DFT (r2SCAN) run on Cu [Fm-3m], cleavage through a sheet of Ge on Cu sites in the (111) plane, 4.52 Ge per nm² or 1 per 4 primitive cells of the plane, neutral cell, cut between atomic planes 2.06 Å apart (remark: this method missed its lab check) finished: change in relaxed work of separation per Ge atom (bulk-to-surface segregation energy, negative if embrittling) = -0.87 eV, relative change in relaxed work of separation with respect to the pure crystal = -20.1 %
r2SCAN+rVV10 on r2SCAN geometries run on Al [Fm3̄m, no. 225], (111) cleavage through a layer of substitutional Ge on Al sites, 3.63 Ge per nm² or 1 per 4 primitive cells of the plane, neutral cell, cut between atomic planes 2.30 Å apart (remark: the same calculation in r2SCAN missed its lab check) finished: change in relaxed work of separation per Ge atom (bulk-to-surface segregation energy, negative if embrittling) = -0.40 eV, relative change in relaxed work of separation with respect to the pure crystal = -10.5 %